First-principles data

MoTi$_{15}$CuBi$_{15}$O$_{56}$ [C2] by HSE06 -> calculated E$_{gap}$ with SO coupling 1.32 eV
ReNb$_7$Ta$_7$RhO$_{40}$ [Cm] by r²SCANh -> calculated E$_{gap}$ with SO coupling 2.57 eV, density ρ 4.77 g/cm^3, energy relative to competing phases 86 meV atom⁻¹
Ca2Dy15I16Cl31 [P1] by HSE06 (remark: 4f levels left out) -> calculated E$_{gap}$ with SO coupling 1.13 eV
SrPr11MgBr35 [Pm] by HSE06 (remark: 4f levels left out) -> calculated E$_{gap}$ with SO coupling 2.19 eV
Ta$_{12}$Lu$_4$O$_{35}$S [P1] by r²SCANh -> calculated E$_{gap}$ with SO coupling 3.23 eV, energy relative to competing phases 37 meV atom⁻¹
Al$_2$Mg$_{15}$LiTe$_{18}$ [P$\bar{1}$] by HSE06 -> calculated E$_{gap}$ with SO coupling 2.86 eV
OsCa$_{15}$O$_{16}$ [Im$\bar{3}$m] by HSE06 -> calculated E$_{gap}$ with SO coupling 3.00 eV
Dy10TiSi9O34 [Cm] by HSE06 (remark: 4f levels left out) -> calculated E$_{gap}$ with SO coupling 3.83 eV